Al3 Ga1 P3 Sb1 [Amm2, orthorhombic] was studied in MACE-MPA-0 (machine-learned potential), where its shear modulus (Hill average) equals 37.55 GPa, its Young's modulus (Hill average) equals 97.17 GPa, its highest zone-centre vibration of the computed cell equals 407.2 cm⁻¹, its Poisson's ratio (Hill average) equals 0.294, its Vickers hardness (empirical estimate) equals 5.670 GPa and its longitudinal speed of sound in a polycrystal equals 6.208 km/s. Pb5 S1 Se3 Te1 [R3m, rhombohedral] was studied in PBEsol, where its shear modulus (Hill average) equals 29.81 GPa, its Young's modulus (Hill average) equals 75.27 GPa, its elastic constant C11 equals 91.04 GPa, its elastic constant C12 equals 26.91 GPa and its elastic constant C13 equals 41.18 GPa.